Calculated properties

GGA-PBEsol gives a neutral rhodium-site vacancy in RhPtGa4 [P4/mmm, no. 123] (48-atom cell) a DOS near EF (about ±0.4 eV) of 0.441 states/eV per atom.

HSE gives substitutional lithium on the vanadium site (7-fold site) in V5S4 [I4/m, no. 87] (1 in 15) (remark: doubtful: the average over energy may be far from the value at the Fermi level itself, and can even change the other way) a DOS near EF (about ±0.4 eV) of 0.355 states/eV per atom.